We ran DFT (r2SCAN) on Ti₃Pd₄P₄ (space group Pm) and found that its average Bader charge of Ti is 1.53 e, its average Bader charge of Pd is -0.34 e and its average Bader charge of P is -0.80 e.
When alpha-silver neptunyl(V) selenite is calculated with DFT (r2SCAN), the ΔE to next VB (same spin) is 0.00 eV.
We ran DFT (r2SCAN) on Sc₆C₂Bi₃ (space group I4/mmm) and found that its mean energy of the filled bismuth 6p states measured from the Fermi level is -3.09 eV.
When Y₂Ni₂Ag (space group P4/mbm) is calculated with DFT (r2SCAN), the EFG Vzz (Y) is 4.56 ×10²¹ V/m², the yttrium electric field gradient (EFG) asymmetry parameter is 0.21, the EFG Vzz (Ni) is 4.88 ×10²¹ V/m², the nickel electric field gradient (EFG) asymmetry parameter is 0.00, the Ni quadrupolar coupling constant CQ (absolute value) is 19.1 MHz and the highest nuclear quadrupole resonance frequency of nickel is 9.56 MHz.
When Sr2Au3InSn4 (space group P-4m2) is calculated with DFT (r2SCAN), the formation energy is -0.55 eV/atom.
When Y₂ScRu₃ (space group Cmmm) is calculated with DFT (r2SCAN), the Re εr at 633 nm wavelength is 1.7 and the optical dielectric constant (imaginary part, 633 nm) is 11.
We ran DFT (r2SCAN) on ScAsO₄·H₂O (space group P1̄) and found that its H–O nearest-neighbor distance is 0.98 angstrom, its As–O nearest-neighbor distance is 1.66 angstrom and its Sc–O nearest-neighbor distance is 1.99 angstrom.
We ran DFT (r2SCAN) on Tb₄Fe₃B₆ (space group C2/m) and found that its NN B–B separation is 1.77 angstrom, its Fe–B nearest-neighbor distance is 2.15 angstrom, its NN Fe–Fe separation is 2.48 angstrom and its Tb–B nearest-neighbor distance is 2.64 angstrom.
When K₂Fe₂SeS₃ (space group P1) is calculated with r2SCAN+rVV10, the conduction-band effective mass is 4.70 m₀.
We ran DFT (r2SCAN) on TaPt₃ (space group P2₁/m) and found that its spectral reflectance R(λ) at 450 nm is 54 %, its spectral reflectance R(λ) at 550 nm is 51 %, its spectral reflectance R(λ) at 633 nm is 51 % and its spectral reflectance R(λ) at 650 nm is 51 %.
When Li₃Ce₂MnS₆ (space group C2/m) is calculated with DFT (r2SCAN), the formation energy is -1.75 eV/atom.
When CaNiPtGe₂ (space group I4̄m2) is calculated with DFT (r2SCAN), the CIELAB lightness L* is 70, the CIE a* is 7, the b* (CIELAB color) is -3 and the chroma C* is 8.
When C10H10Br8N2Sn (space group P-1) is calculated with r2SCAN+rVV10, the E_hull is 182 meV per atom, the E_coh per atom is 4.26 eV/atom, the mass density is 3.09 g/cc and the formation energy with SOC is -0.216 eV/atom.
We ran DFT (r2SCAN) on Zr₂Ga (space group P6̄2m) and found that its d ln M/d ln V is 3.07 and its bulk modulus (K) is 110 GPa.
We ran hybrid DFT (HSE06) on AlAsTe (space group Pca21) and found that its calculated bandgap energy is 0.85 eV.
We ran r2SCAN+rVV10 on La₆RuBr₁₀ (space group P1̄) and found that its average QTAIM atomic volume of La is 24.0 Å3, its average QTAIM atomic volume of Ru is 36.2 Å3 and its average QTAIM atomic volume of Br is 37.5 Å3.